Simulation summary

When the reaction Ru(tmm)(CO)3 → Ru(tmm)(CO)2* + CO (Ru(tmm)(CO)3 = tricarbonyl(trimethylenemethane)ruthenium) on (0001)-oriented 4H-SiC whose topmost Si atoms each carry one chemisorbed H (0.98 nm² supercell, gas pressure 10 Pa) is calculated with transition-state theory on ωB97M-V//r2SCAN+rVV10 (remark: r2SCAN+rVV10 missed its lab check on sticking probabilities; on the hexagonally stacked one of this polytype's two terraces), the Arrhenius activation energy Ea with the adsorbed state as initial state, T = 250 °C is 2.06 eV, the decadic logarithm of the rate coefficient in s⁻¹ for reaction out of the adsorbed state at 250 °C is -5.8, the log10 of the back-reaction rate constant in s⁻¹ at 250 °C is 1.8 and the log10 of the reaction probability per impingement at T = 250 °C is -19.5.